DFT results

Task: estimate the GGA-PBEsol result for Cr substituting for Mn in Cu2Sb-type MnAlGe (space group P4/nmm) (1 in 8).
Answer: density of states within about 0.4 eV of the Fermi level 0.475 states/eV per atom, spin polarisation near the Fermi level -27.90 %, net spin moment of the cell 15.22 μB and largest spin moment on one atom 1.969 μB

Task: estimate the r²SCAN result for a substitutional Nb impurity at the Ti site (site 1 of 5) in TiAl (titanium monoaluminide) (space group P3m1) (1 out of 20).
Answer: density of states within about 0.4 eV of the Fermi level 0.818 states/eV per atom

Task: estimate the rev-vdW-DF2 result for V substituting for Al in C11b Cr2Al (space group I4/mmm) (1 in 9).
Answer: density of states within about 0.4 eV of the Fermi level 0.764 states/eV per atom

Task: estimate the r²SCAN+rVV10 result for Sc2Zr2Fe2SiGe3 (space group Cm).
Answer: density of states within about 0.4 eV of the Fermi level 0.633 states/eV per atom and energy of mixing from ScZrFeGe2 and ScZrFeSi2 in the C2/m structure -19.52 meV/atom

Q: What does GFN1-xTB (tight binding) give for Si55PC8 (space group Cm)?
A: The density of states within about 0.4 eV of the Fermi level is 0.194 states/eV per atom.

Q: What does r²SCAN give for a neutral Ni-on-Ca antisite in CaNi2 (space group P63/mmc) (36-atom cell)?
A: The density of states within about 0.4 eV of the Fermi level is 0.828 states/eV per atom, the spin polarisation near the Fermi level is -39.96 %, the net spin moment of the cell is 6.023 μB and the largest spin moment on one atom is 0.624 μB.

Q: What does rev-vdW-DF2 give for neutral interstitial B in Hf4CuGa (space group P4/mcc) (calculated in a cell of 24 atoms)?
A: The density of states within about 0.4 eV of the Fermi level is 0.949 states/eV per atom.

Task: estimate the HSE result for a neutral Al-on-Mo antisite defect (next to 12 Al) in WMo3Cu2Al10 (space group Cmmm) (calculated in a cell of 32 atoms).
Answer: density of states within about 0.4 eV of the Fermi level 0.198 states/eV per atom

Q: What does LDA give for a neutral vacancy on the In sublattice in NiAgIn4 (space group P4/mmm) (calculated in a cell of 24 atoms)?
A: The density of states within about 0.4 eV of the Fermi level is 0.436 states/eV per atom.

Task: estimate the r²SCAN result for a substitutional Sn impurity at the Sb site in Zr6BiSb (space group Pm-3) (1 out of 8).
Answer: density of states within about 0.4 eV of the Fermi level 1.240 states/eV per atom

Task: estimate the mBEEF result for V4CrFe3 (space group P4/mmm) (remark: doubtful).
Answer: density of states within about 0.4 eV of the Fermi level 0.811 states/eV per atom, spin polarisation near the Fermi level 15.87 % and largest spin moment on one atom 1.802 μB

Task: estimate the r²SCAN+D3(BJ) result for a substitutional Cl impurity at the Se site in Zr3Se2Te4 (space group P-3m1) (1 out of 8).
Answer: density of states within about 0.4 eV of the Fermi level 0.342 states/eV per atom

Q: What does GGA-PBEsol give for a substitutional Fe impurity at the Pt site in B20 PtAl (space group P2_13) (1 out of 16)?
A: The density of states within about 0.4 eV of the Fermi level is 0.317 states/eV per atom, the spin polarisation near the Fermi level is -26.64 %, the net spin moment of the cell is 2.05 μB and the largest spin moment on one atom is 1.763 μB.

Q: What does LDA give for a substitutional S impurity at the B site in MoB3 (molybdenum triboride) (space group R-3m) (1 out of 24)?
A: The density of states within about 0.4 eV of the Fermi level is 0.251 states/eV per atom.

Q: What does HSE give for a substitutional Pb impurity at the Ga site (next to 3 Cu and 3 Ni) in Zr2Ni3CuGa2 (space group P3m1) (1 out of 8)?
A: The density of states within about 0.4 eV of the Fermi level is 0.413 states/eV per atom.

Task: estimate the r²SCAN result for Pt2Cu3Al4 (space group P2/m).
Answer: density of states within about 0.4 eV of the Fermi level 0.331 states/eV per atom